Crystal	Space group	Theory	Remark	Enthalpy of formation [eV atom⁻¹]
AlIn2Si3C3N3	#157	HSE06	-	-0.37
TaNbMo2	Cmm2	r2SCAN	-	-0.07
Ba2Sn3O8	C2/m	LAK	-	-2.41
MgCu3O4	Pm-3m	r2SCAN-L	-	-1.19
CaZn3Ge2	#12	r2SCAN	-	-0.26
AuPd2InSn2	P-3m1	r2SCAN	-	-0.25
MnGa12	#204	MACE-MPA-0 (machine-learned potential)	-	-0.05
TiNiAg	#107	HSE06	doubtful: it includes the strain energy of another functional's geometry	-0.14
Cs2GeBr6	#225	r2SCAN+SOC	doubtful: it includes the strain energy of another functional's geometry	-1.42
Hf2PtS3Se3	Cm	MS1	doubtful: it includes the strain energy of another functional's geometry	-1.06
BaSrPt	#216	r2SCAN	-	-0.67
CsKPdH2	#107	HSE06	-	-0.31
La2Pd6Ga	#12	rMS-RPBEl	doubtful: it includes the strain energy of another functional's geometry	-0.82
YbRu2Si2	I4/mmm	r2SCAN	-	-0.86
ordered NbSe0.75S1.25	#8	HSE06+D3(BJ)	-	-1.11
TiMo2Si6	C222	PET-OMat-S (machine-learned potential)	-	-0.50
Y4MnRe5Ni2Si8	#121	vdW-DF2	doubtful: it includes the strain energy of another functional's geometry	-0.39
CsNa2F3	#71	r2SCAN+SOC	-	-2.89
CsKMnCl4Br2	#119	PBEsol	-	-1.43
ZrCoCu2	#139	PET-OMat-S (machine-learned potential)	-	-0.18
BaSnS3	#62	HSE06	-	-1.24
LaAuZn2Ge	#107	HSE06	doubtful: it includes the strain energy of another functional's geometry	-0.64
Sr5CaO6	#12	HSE06	-	-2.82
TiPd2In	#194	LDA	doubtful: it includes the strain energy of another functional's geometry	-0.54